Simulation summary

compound  space group  functional  remark  result
AlAsGa2P4  Amm2, #38  MACE-MPA-0 (machine-learned potential)  without LO-TO splitting  maximum zone-center phonon frequency (no LO-TO splitting) 425 cm⁻¹
C5Sn4  I4/m, #87  SCAN  doubtful: it includes the strain energy of another functional's geometry  formation enthalpy 1.78 eV/atom